Computed values

[r2SCAN+U+rVV10] RbTlVI6 in P312: electric field gradient (EFG) V_zz at vanadium nuclei = 0.30 ×10²¹ V/m², EFG asymmetry parameter η at the V site = 0.48, V NQCC (absolute value) = 0.381 MHz, highest V NQR frequency = 0.080 MHz, electric field gradient (EFG) V_zz at iodine nuclei = -33.9 ×10²¹ V/m², EFG asymmetry parameter η at the I site = 0.92